DFT results

| compound | space group | method | lattice constant a [angstrom] | lattice parameter b [angstrom] | lattice constant c [angstrom] | calculated density [g/cc] | average nearest-neighbour interatomic distance [angstrom] | shortest Zn–X distance (X any atom) [angstrom] |
|---|---|---|---|---|---|---|---|---|
| orthorhombic AlZnHf2 | Pmmm, orthorhombic | DFT-r2SCAN | 3.021 | 3.979 | 6.044 | 10.27 | 2.916 | 2.913 |